Calculated properties

compound & space group & method & cell volume per atom [A^3/atom] \\
\hline
Ag2SiSe2Te & Cmc21, No. 36 & DFT (LDA) & 25.2 \\